Simulation summary

- Ta-Pd-Zn compound TaPd2Zn (P4/mmm), (110) surface, 4.0 Å film: PET-OMat-S (machine-learned potential) surface energy 1.8 J m⁻²
- Mg2CdHgSe4 (magnesium cadmium mercury selenide) (Cm): r2SCAN V/N 28 Å³ per atom
- Mg-La-Cu-Ga compound MgLaCuGa (F-43m), neutral lanthanum-on-magnesium antisite defect, 32-atom cell, from the pure elements: HSE06 (remark: doubtful: it includes the strain energy of another functional's geometry) defect formation enthalpy ΔH_f 0.9 eV
- Zr3TiSe2Te6 (P2/m), sheet, 1 layer: MVS DOS within ~0.2 eV of E_F 0.216 states/eV per atom
- Rb5ClI4 (Immm): r2SCAN unit-cell edge length a 5.094 Å, unit-cell edge length b 7.288 Å, cell length c 25.71 Å, ρ 3.376 g/cm3, mean nearest-neighbour (NN) spacing 3.565 Å, shortest interatomic contact 3.398 Å
- CoAsS (Pmn21), (010) surface, 9.1 Å film: PBEsol surface energy 1.9 J m⁻²
- YSc3In2N6 (yttrium scandium indium nitride) (P3m1), neutral fluorine in an interstitial position, 48-atom cell, from the pure elements: HSE06 (remark: doubtful: it includes the strain energy of another functional's geometry) defect formation enthalpy ΔH_f 0.4 eV
- Ag-Cu compound AgCu2 (P-3m1), (11-20) surface, 4.0 Å film: r2SCAN surface energy 1.3 J m⁻²
- davemaoite (CaSiO3) (Pm-3m), tungsten substituting for calcium, 1 in 8: r2SCAN unit-cell edge length a 3.577 Å, ⟨d_NN⟩ (dopant site, 12-fold coordination) 2.550 Å, relative change in volume per atom 0.486 %
- Ca3Ag3AsSb2 (P-62m): PBEsol (remark: without LO-TO splitting) maximum zone-center phonon frequency (no LO-TO splitting) 225 cm-1
- LaCuIrGe2 (I-4m2), (100) surface, 4.2 Å film: PBEsol DOS within ~0.2 eV of E_F 0.656 states/eV per atom
- Zr8C4O3 (C2/m), neutral O vacancy (site 1 of 2), 30-atom cell: PBEsol DOS within ~0.4 eV of E_F 0.339 states/eV per atom
- Be4SeO7 (R3): r2SCAN ΔH_f -1.3 eV/atom
- Hf-Pt-Al compound Hf6PtAl2 (P-62m), cadmium substituting for aluminum, 1 in 6: r2SCAN DOS within ~0.4 eV of E_F 0.843 states/eV per atom
- Ca6O5F (C2/m), (010) surface, 5.1 Å film: HSE06 E_vac − E_F 2.3 eV
- V10Ge7 (vanadium germanide) (P-31m): optB86b-vdW DOS within ~0.4 eV of E_F 0.815 states/eV per atom
- CaPtSi (calcium platinum silicide) (Pnma): PBEsol DOS within ~0.4 eV of E_F 0.439 states/eV per atom
- Mn-Ru-Sn compound Mn2RuSn (F-43m): r2SCAN (remark: doubtful: it includes the strain energy of another functional's geometry) ΔH_f 0.0 eV/atom
- ordered Mg0.25Cd0.75Te (I-42m), indium substituting for cadmium (site 1 of 2), 1 in 12: BEEF-vdW (remark: doubtful: the moment doesn't fit the electron count, so bands are partly filled on this k-mesh) total spin moment m_s of the cell 0.500 Bohr magnetons, largest local magnetic moment (spin contribution) 0.111 Bohr magnetons
- AlB2 (aluminum boride) (P6/mmm), silicon substituting for aluminum, 1 in 8: OFR2 substitution energy E_sub 2.0 eV
- WMoS2Se2, antimony substituting for selenium (next to 2 Mo and 1 W) in a sheet, 1 in 12: r2SCAN unit-cell edge length a 3.250 Å, unit-cell edge length b 5.632 Å, thickness between the outermost atoms 3.576 Å, ΔA_atom/A_atom 0.091 %
- Ti-W-Co-Al compound TiWCo3Al3 (P-4m2): PBEsol+DMFT maximum PM-phase persistent d-shell moment 0.506 Bohr magnetons, largest equal-time local magnetic moment of any d shell 1.660 Bohr magnetons
- hexagonal Ti3Sn, (10-10) surface, 10.1 Å film: PBEsol E_vac − E_F 4.3 eV
- Zr2Pt2SSe7 (P3m1), bismuth substituting for selenium (site 3 of 7), 1 in 21: optB88-vdW (remark: doubtful: it includes the strain energy of another functional's geometry) substitution energy E_sub 2.7 eV
- Au-Ag compound Au7Ag6 (R-3m): r²SCAN+rVV10 DOS within ~0.4 eV of E_F 0.245 states/eV per atom
- Pd4Te (palladium telluride) (Fdd2), (010) surface, 9.9 Å film: PBEsol E_vac − E_F 4.7 eV
- IrCu2 (P-3m1), (0001) surface, 6.3 Å film: r²SCAN-L DOS within ~0.2 eV of E_F 0.934 states/eV per atom
- SrO (strontium oxide) (P63/mmc), (10-11) surface, 11.9 Å film: HSE06 calculated E_g 3.0 eV; vs expt.: bulk SrO (phase not stated): band gap = 5.7 eV (indirect, approximate)
- Sr-Cd compound SrCd2, slab model of the (110) surface, about 11 Å thick, with Ag for the outermost Cd: PBEsol E_vac − E_F 3.2 eV
- Mn-Fe-Co compound MnFe3Co2 (Cmmm): r²SCAN+rVV10 magnetization M 2.5 μB/atom
- Rb2Te5 (C2/m), (001) surface, 15.3 Å film: GW (G₀W₀@r²SCAN) calculated minimum direct band gap 1.345 eV
- wolframite-type MgMoO4, gallium substituting for magnesium, 1 in 4: r2SCAN total spin moment m_s of the cell 1 Bohr magnetons, largest local magnetic moment (spin contribution) 0.505 Bohr magnetons